| formula | system | method | remark | log10 of the net rate per site in s⁻¹ at 150 °C, for this reaction in the absence of competing ones | log10 of the net rate per site in s⁻¹ at 250 °C, for this reaction in the absence of competing ones | log10 of the net rate per site in s⁻¹ at 350 °C, for this reaction in the absence of competing ones | log10 of the net rate per site in s⁻¹ at 450 °C, for this reaction in the absence of competing ones |
|---|---|---|---|---|---|---|---|
| α-cristobalite SiO2(101) surface with 4.9 Si-H groups per nm² | reaction Ru(PhEt)(Et-chd) → Ru(PhEt)* + Et-chd (with further changes of bonds; Ru(PhEt)(Et-chd) = (1-ethyl-1,4-cyclohexadiene)(ethylbenzene)ruthenium), 1.63 nm² supercell, gas pressure 10 Pa | transition-state theory on optB88-vdW//r2SCAN+rVV10 | r2SCAN+rVV10 missed its lab check on sticking probabilities; a lower path may exist; an upper limit; from a constrained structure, not a true saddle; other bonds change too; with estimated vibrations | -9.0 | -7.4 | -6.3 | -5.4 |